First-principles data

A neutral Si-on-N antisite (next to 1 Ge) in Sn3GeSi2N8 (R3m) (28-atom cell) was studied in optB88-vdW, where its computed HOMO-LUMO energy gap ΔE_HL equals 0.000 eV.
Pt replacing Pd (PtPd) (4-fold site) in Y₂Pd₃RhGe₄ (C222, orthorhombic) (1 in 9) was studied in r2SCAN, where its DOS near E_F (about ±0.4 eV) equals 0.460 states/eV per atom.